First-principles data

| compound | space group | system | theory | remark | result |
|---|---|---|---|---|---|
| Hg2Mn2S3Te | Pm | using the Pb2Mn2S3Te cell parameters | PBEsol | - | DOS within ~0.2 eV of EF 0.062 states/eV per atom; largest local spin magnetic moment μ_spin 3.876 μB |
| Co2NiGe2 | R3m | - | PBEsol | - | DOS within ~0.2 eV of EF 0.500 states/eV per atom; Voigt–Reuss–Hill shear modulus 57.46 GPa; Hill-averaged Young's modulus 156.3 GPa; elastic stiffness c11 348.5 GPa; elastic stiffness c12 169.7 GPa; elastic stiffness c13 112.9 GPa |
| Ir2RhCu | I-4m2 | - | PBEsol | - | DOS within ~0.2 eV of EF 1.009 states/eV per atom; Fermi-surface average of vF 3.719 10⁵ m/s; Voigt–Reuss–Hill shear modulus 140.8 GPa; Hill-averaged Young's modulus 366.4 GPa; elastic stiffness c11 434.2 GPa; elastic stiffness c12 242.9 GPa |
| CoPd2Ni | P4/mmm | - | LDA | - | DOS within ~0.2 eV of EF 1.453 states/eV per atom; Fermi-surface average of vF 2.553 10⁵ m/s; spin polarization near the Fermi level -74.17 %; largest local spin magnetic moment μ_spin 1.810 μB |
| Al2Ni3As | R-3m | - | optB88-vdW | doubtful: the average over energy may be far from the value at the Fermi level itself, and can even change the other way | DOS within ~0.2 eV of EF 0.440 states/eV per atom |
| ScAuGe | P63mc | [11-20] axis strained uniaxially by -0.5% | HSE06 | - | DOS within ~0.2 eV of EF 0.221 states/eV per atom; elastic strain energy 0.202 meV/atom; uniaxial stress σ (positive in tension) -0.681 GPa |
| AgLaSn | I4/mmm | - | r2SCAN | doubtful: the average over energy may be far from the value at the Fermi level itself, and can even change the other way | DOS within ~0.2 eV of EF 0.990 states/eV per atom |
| Ag3B | P6322 | using the Pd3B cell parameters | HSE06 | - | DOS within ~0.2 eV of EF 0.137 states/eV per atom |
| Mo4WRu3 | I4/mmm | using the Ta4WRu3 cell parameters | r2SCAN | - | DOS within ~0.2 eV of EF 1.303 states/eV per atom |
| V3Te2 | I4/mmm | - | LDA | - | DOS within ~0.2 eV of EF 0.738 states/eV per atom |
| Mg3InN3 | P4/mmm | - | r2SCAN | - | DOS within ~0.2 eV of EF 0.370 states/eV per atom |
| Sr2NiCu | R3m | using the Sr2AuCu cell parameters | HSE06 | - | DOS within ~0.2 eV of EF 0.659 states/eV per atom |
| TaMo2N | C2/m | - | vdW-DF3-opt1 | - | DOS within ~0.2 eV of EF 0.562 states/eV per atom; Fermi-surface average of vF 4.797 10⁵ m/s |
| gallium(I) oxide | P63mc | - | PBEsol | - | DOS within ~0.2 eV of EF 0.149 states/eV per atom |
| HfZrRu2Sb2 | P-4m2 | +2.4% uniaxial strain along [110], other dimensions held | HSEsol | - | DOS within ~0.2 eV of EF 1.015 states/eV per atom; elastic strain energy 8.442 meV/atom; uniaxial stress σ (positive in tension) 5.500 GPa |
| Cu2PbTe3 | Imm2 | - | r2SCAN | - | DOS within ~0.2 eV of EF 0.534 states/eV per atom |